According to DFT-HSE06, the complex formed by Ti substituting for Si and C substituting for Si in β-Si₃N₄ (charge -3, spin 1/2, about C1 symmetry, nucleus: Si with 4 N at 1.67 to 1.76 Å, 3.03 Å from the atom with the most spin) (remark: the isotropic part lacks core polarization) has an isotropic ²⁹Si hyperfine coupling a of -24.9 MHz and an axial ²⁹Si hyperfine coupling b (A∥ = a + 2b) of -0.79 MHz. At the DFT-HSE06 level, Ge on Si's site next to Te on Si's site in diamond cubic Si (Fd-3m) (charge +1, spin 1/2, about C3v symmetry, nucleus: Si with 4 Si at 2.36 Å, 4.47 Å from the atom with the most spin, mean of 3 alike) (remark: probably depends on the cell's size; sensitive to the k-mesh; the isotropic part lacks core polarization) shows an isotropic ²⁹Si hyperfine coupling a of -15.2 MHz and an axial ²⁹Si hyperfine coupling b (A∥ = a + 2b) of 0.10 MHz. At the DFT-HSE06 level, the complex formed by a Si vacancy and Sn substituting for Ge in zinc-blende SiGe (an ordered alloy, charge 0, spin 1, about C3v symmetry, nucleus: Si with 4 Ge at 2.40 Å, 5.99 Å from the atom with the most spin, mean of 6 alike) (remark: the ground state is unsure; probably depends on the cell's size; the isotropic part lacks core polarization) shows an isotropic ²⁹Si hyperfine coupling a of -1.34 MHz and an axial ²⁹Si hyperfine coupling b (A∥ = a + 2b) of -0.78 MHz. According to r2SCAN on HSE06 geometries, the complex formed by Mg substituting for Si and Ga substituting for Si in 4H-SiC (4H polytype, charge 0, spin 3/2, on the hexagonal site of Si and the quasi-cubic site of Si, about Cs symmetry, nucleus: Si with 4 C at 1.86 to 1.88 Å, 3.89 Å from the atom with the most spin, mean of 2 alike) (remark: the isotropic part lacks core polarization) has an isotropic ²⁹Si hyperfine coupling a of 8.66 MHz and an axial ²⁹Si hyperfine coupling b (A∥ = a + 2b) of -0.32 MHz. At the PBEsol on HSE06 geometries level, Sn on Si's site next to interstitial Li in α-quartz SiO2 (P3221) (charge 0, spin 1/2, about C1 symmetry, nucleus: Si with 4 O at 1.59 to 1.62 Å, 3.22 Å from the atom with the most spin) (remark: the isotropic part lacks core polarization) shows an isotropic ²⁹Si hyperfine coupling a of -8.37 MHz and an axial ²⁹Si hyperfine coupling b (A∥ = a + 2b) of -1.40 MHz.